TiRuZn (space group I4mm), neutral Ru vacancy, 27-atom cell / r²SCAN / calculated E_gap (HOMO-LUMO) 0.028 eV
orthorhombic In₇P₃As₃Sb (space group Imm2, No. 44), Te atom occupying a P lattice site (TeP) (site 2 of 3), sublattice concentration 1/6 / HSE / calculated E_gap (HOMO-LUMO) 0.000 eV
orthorhombic Eu₂OI₂ (space group Ibam, No. 72), N atom occupying an O lattice site (NO), sublattice concentration 1/6 / GGA-PBEsol / calculated E_gap (HOMO-LUMO) 0.000 eV
TaP (space group I41md), Bi substituting for P, 1 in 18 / GGA-PBEsol / calculated E_gap (HOMO-LUMO) 0.000 eV
monoclinic CaSb₇Te₆ (space group Cm, No. 8), pair arrangement: intermediate / HSE (remark: doubtful) / calculated E_gap (HOMO-LUMO) 0.000 eV
monoclinic Al₇N₂As₅ (space group Cm, No. 8), Te atom occupying an As lattice site (TeAs) (site 3 of 3), sublattice concentration 1/10 / GGA-PBEsol (remark: doubtful: it relaxed to a cell whose proportions differ from the given one's by over 8%) / calculated E_gap (HOMO-LUMO) 0.000 eV
monoclinic InAlPSb (space group Cm, No. 8), neutral vacant Al site (VAl) (site 3 of 4), supercell of 32 atoms / HSE / calculated E_gap (HOMO-LUMO) 0.000 eV
In2NAs (space group P1), neutral As interstitial, 24-atom cell / GGA-PBEsol / calculated E_gap (HOMO-LUMO) 0.000 eV
trigonal Ga₂Al₂NP₃ (space group P3m1, No. 156), C atom occupying a P lattice site (CP) (next to 1 Al and 3 Ga), 16.7% C doping / GGA-PBEsol / calculated E_gap (HOMO-LUMO) 0.000 eV
trigonal Cd₂HgZn₃S₆ (space group P3m1, No. 156), Cu atom occupying a Zn lattice site (CuZn) (site 1 of 3), sublattice concentration 1/12 / DD-RSH-CAM / calculated E_gap (HOMO-LUMO) 0.000 eV
cubic Fr₂NaTlF₆ (space group Fm-3m, No. 225) / TASK / calculated E_gap (HOMO-LUMO) 5.168 eV
SrRu2O6 (space group P-31m), Si substituting for O, 16.7% Si / GAM / calculated E_gap (HOMO-LUMO) 0.000 eV